Computed values

| formula | symmetry | system | method | remark | result |
|---|---|---|---|---|---|
| PbLa$_3$VO$_8$ | Cmcm | at 600 K | r²SCAN | - | κ$_L$ 1.4 W/(m K); lattice thermal conductivity κ$_l$ in the absence of isotopic disorder 1.4 W/(m K); lattice thermal conductivity κ$_L$ for 100 nm grains 1.3 W/(m K); phonon thermal diffusivity 0.58 mm²/s; C$_V$ 2.43 MJ/(m³ K); heat-capacity-weighted anharmonic phonon linewidth as a percentage of frequency 6.1 |
| TaN | P-62m | at 600 K | r²SCAN | metallic, and in good metals electrons carry most of the heat; by r2SCAN, their part is 64 W/(m K) at 300 K; the lattice part leaves out scattering by electrons, so may be too high | phonon thermal conductivity along the a axis 55 W/(m K); b-axis lattice thermal conductivity 55 W/(m K); c-axis lattice thermal conductivity 110 W/(m K) |
| SrCa$_3$F$_8$ | Pm$\bar{3}$m | at 300 K | r²SCAN | - | κ$_L$ 5.6 W/(m K); lattice thermal conductivity κ$_l$ in the absence of isotopic disorder 5.6 W/(m K); lattice thermal conductivity κ$_L$ for 100 nm grains 4.4 W/(m K); phonon thermal diffusivity 2.2 mm²/s; C$_V$ 2.59 MJ/(m³ K); heat-capacity-weighted anharmonic phonon linewidth as a percentage of frequency 3.1 |
| NaAlTe$_2$ | I4/mcm | at 300 K | r2SCAN+rVV10 | - | phonon thermal conductivity along the a axis 0.53 W/(m K); b-axis lattice thermal conductivity 0.53 W/(m K); c-axis lattice thermal conductivity 2.0 W/(m K) |
| H-LaBO$_3$ | P2$_1$/m | at 300 K | r²SCAN | - | phonon thermal conductivity along the a axis 2.9 W/(m K); b-axis lattice thermal conductivity 2.5 W/(m K); c-axis lattice thermal conductivity 1.8 W/(m K) |
| Y$_2$TeO$_6$ | P2$_1$/c | at 600 K | r²SCAN | - | κ$_L$ 2.3 W/(m K); lattice thermal conductivity κ$_l$ in the absence of isotopic disorder 2.3 W/(m K); lattice thermal conductivity κ$_L$ for 100 nm grains 1.9 W/(m K); phonon thermal diffusivity 0.85 mm²/s; C$_V$ 2.74 MJ/(m³ K); heat-capacity-weighted anharmonic phonon linewidth as a percentage of frequency 4.6 |
| melilite-type Pr$_2$Be$_2$GeO$_7$ | - | at 300 K | r²SCAN | - | phonon thermal conductivity along the a axis 7.7 W/(m K); b-axis lattice thermal conductivity 7.7 W/(m K); c-axis lattice thermal conductivity 8.6 W/(m K) |
| BaPr2In2O7 | P42/mnm | at 300 K | r²SCAN | - | κ$_L$ 2.8 W/(m K); lattice thermal conductivity κ$_l$ in the absence of isotopic disorder 2.9 W/(m K); lattice thermal conductivity κ$_L$ for 100 nm grains 2.2 W/(m K); phonon thermal diffusivity 1.2 mm²/s; C$_V$ 2.31 MJ/(m³ K); heat-capacity-weighted anharmonic phonon linewidth as a percentage of frequency 3.6 |
| high-temperature clinoenstatite (MgSiO$_3$) | - | at 600 K | r²SCAN | - | κ$_L$ 4.5 W/(m K); lattice thermal conductivity κ$_l$ in the absence of isotopic disorder 4.5 W/(m K); lattice thermal conductivity κ$_L$ for 100 nm grains 3.8 W/(m K); phonon thermal diffusivity 1.3 mm²/s; C$_V$ 3.34 MJ/(m³ K); heat-capacity-weighted anharmonic phonon linewidth as a percentage of frequency 3.2 |
| Sr3Ga2Sb4 | C2/c | at 300 K | r2SCAN+rVV10 | - | phonon thermal conductivity along the a axis 1.3 W/(m K); b-axis lattice thermal conductivity 1.4 W/(m K); c-axis lattice thermal conductivity 1.1 W/(m K) |
| MgV4O10 | P-1 | at 300 K | r2SCAN+U | - | phonon thermal conductivity along the a axis 7.7 W/(m K); b-axis lattice thermal conductivity 9.5 W/(m K); c-axis lattice thermal conductivity 9.5 W/(m K) |
| Sc$_2$P$_3$N$_7$ | P$\bar{4}$2$_1$m | at 600 K | r²SCAN | - | phonon thermal conductivity along the a axis 4.8 W/(m K); b-axis lattice thermal conductivity 4.8 W/(m K); c-axis lattice thermal conductivity 4.5 W/(m K) |
| HgBeSe$_2$ | I$\bar{4}$2d | at 300 K | r²SCAN | - | phonon thermal conductivity along the a axis 1.5 W/(m K); b-axis lattice thermal conductivity 1.5 W/(m K); c-axis lattice thermal conductivity 1.4 W/(m K) |
| BeGeAsP | I212121 | at 600 K | r²SCAN | - | phonon thermal conductivity along the a axis 21 W/(m K); b-axis lattice thermal conductivity 21 W/(m K); c-axis lattice thermal conductivity 20 W/(m K) |
| BeP2 | C2/c | at 600 K | r²SCAN | - | phonon thermal conductivity along the a axis 36 W/(m K); b-axis lattice thermal conductivity 36 W/(m K); c-axis lattice thermal conductivity 31 W/(m K) |
| BaSeF | C2/m | at 300 K | r2SCAN+rVV10 | - | κ$_L$ 2.6 W/(m K); lattice thermal conductivity κ$_l$ in the absence of isotopic disorder 2.7 W/(m K); lattice thermal conductivity κ$_L$ for 100 nm grains 2.0 W/(m K); phonon thermal diffusivity 1.6 mm²/s; C$_V$ 1.63 MJ/(m³ K); heat-capacity-weighted anharmonic phonon linewidth as a percentage of frequency 2.2 |
| MnGaIrO$_6$ | C2/c | at 300 K | r2SCAN+U | - | κ$_L$ 10 W/(m K); lattice thermal conductivity κ$_l$ in the absence of isotopic disorder 10 W/(m K); lattice thermal conductivity κ$_L$ for 100 nm grains 6.0 W/(m K); phonon thermal diffusivity 3.5 mm²/s; C$_V$ 2.98 MJ/(m³ K); heat-capacity-weighted anharmonic phonon linewidth as a percentage of frequency 1.4 |
| Na$_2$Zn$_2$Si$_2$O$_7$ | Ama2 | at 600 K | r²SCAN | - | κ$_L$ 1.5 W/(m K); lattice thermal conductivity κ$_l$ in the absence of isotopic disorder 1.5 W/(m K); lattice thermal conductivity κ$_L$ for 100 nm grains 1.4 W/(m K); phonon thermal diffusivity 0.50 mm²/s; C$_V$ 3.02 MJ/(m³ K); heat-capacity-weighted anharmonic phonon linewidth as a percentage of frequency 6.5 |
| Sr$_2$ZnCoO$_2$Se$_2$ | P3m1 | at 300 K | r²SCAN | - | phonon thermal conductivity along the a axis 6.6 W/(m K); b-axis lattice thermal conductivity 6.6 W/(m K); c-axis lattice thermal conductivity 3.1 W/(m K) |
| Na$_4$TlIn$_3$O$_8$ | R$\bar{3}$m | at 600 K | r²SCAN | - | phonon thermal conductivity along the a axis 3.5 W/(m K); b-axis lattice thermal conductivity 3.5 W/(m K); c-axis lattice thermal conductivity 1.9 W/(m K) |
| SnF$_4$ | I4/mmm | at 600 K | r2SCAN+rVV10 | - | phonon thermal conductivity along the a axis 3.8 W/(m K); b-axis lattice thermal conductivity 3.8 W/(m K) |
| CaSc$_2$O$_4$ | Cmcm | at 300 K | r²SCAN | - | phonon thermal conductivity along the a axis 14 W/(m K); b-axis lattice thermal conductivity 10 W/(m K); c-axis lattice thermal conductivity 8.6 W/(m K) |
| Mg2Sn3O8 | P63mc | at 600 K | r²SCAN | - | phonon thermal conductivity along the a axis 6.7 W/(m K); b-axis lattice thermal conductivity 6.7 W/(m K); c-axis lattice thermal conductivity 3.4 W/(m K) |
| CdZnGe2P4 | I-4 | at 600 K | r²SCAN | - | phonon thermal conductivity along the a axis 8.7 W/(m K); b-axis lattice thermal conductivity 8.7 W/(m K); c-axis lattice thermal conductivity 8.6 W/(m K) |
| Eu2SiO3Cl2 | I4/m | at 300 K | r²SCAN | - | κ$_L$ 0.77 W/(m K); lattice thermal conductivity κ$_l$ in the absence of isotopic disorder 0.77 W/(m K); lattice thermal conductivity κ$_L$ for 100 nm grains 0.67 W/(m K); phonon thermal diffusivity 0.43 mm²/s; C$_V$ 1.81 MJ/(m³ K); heat-capacity-weighted anharmonic phonon linewidth as a percentage of frequency 4.3 |
| BaTb$_2$NiO$_5$ | Immm | at 300 K | r2SCAN+U | - | phonon thermal conductivity along the a axis 4.1 W/(m K); b-axis lattice thermal conductivity 3.3 W/(m K); c-axis lattice thermal conductivity 2.6 W/(m K) |
| CaCu$_3$Ga$_2$Ta$_2$O$_{12}$ | Pn$\bar{3}$ | at 600 K | r²SCAN | - | κ$_L$ 3.9 W/(m K); lattice thermal conductivity κ$_l$ in the absence of isotopic disorder 3.9 W/(m K); lattice thermal conductivity κ$_L$ for 100 nm grains 3.0 W/(m K); phonon thermal diffusivity 1.0 mm²/s; C$_V$ 3.71 MJ/(m³ K); heat-capacity-weighted anharmonic phonon linewidth as a percentage of frequency 3.9 |
| Ba$_2$SnSe$_3$F$_2$ | Pnma | at 300 K | r2SCAN+rVV10 | - | phonon thermal conductivity along the a axis 2.4 W/(m K); b-axis lattice thermal conductivity 1.9 W/(m K); c-axis lattice thermal conductivity 1.7 W/(m K) |
| Ba$_3$(PSe$_4$)(PO$_4$) | P$\bar{1}$ | at 300 K | r²SCAN | - | phonon thermal conductivity along the a axis 0.42 W/(m K); b-axis lattice thermal conductivity 0.51 W/(m K); c-axis lattice thermal conductivity 0.34 W/(m K) |
| MgCd$_2$ZnSe$_4$ | I$\bar{4}$ | at 300 K | r2SCAN+rVV10 | - | κ$_L$ 5.1 W/(m K); lattice thermal conductivity κ$_l$ in the absence of isotopic disorder 5.2 W/(m K); lattice thermal conductivity κ$_L$ for 100 nm grains 2.4 W/(m K); phonon thermal diffusivity 3.4 mm²/s; C$_V$ 1.50 MJ/(m³ K); heat-capacity-weighted anharmonic phonon linewidth as a percentage of frequency 1.5 |
| HfTi$_2$Ni$_3$PdAs$_4$ | Pm | at 300 K | r²SCAN | metallic, and in good metals electrons carry most of the heat; the lattice part leaves out scattering by electrons, so may be too high | phonon thermal conductivity along the a axis 3.4 W/(m K); b-axis lattice thermal conductivity 5.2 W/(m K); c-axis lattice thermal conductivity 4.7 W/(m K) |
| Mg2MoO4 | P4122 | at 600 K | r2SCAN+U | - | phonon thermal conductivity along the a axis 7.1 W/(m K); b-axis lattice thermal conductivity 7.1 W/(m K); c-axis lattice thermal conductivity 6.6 W/(m K) |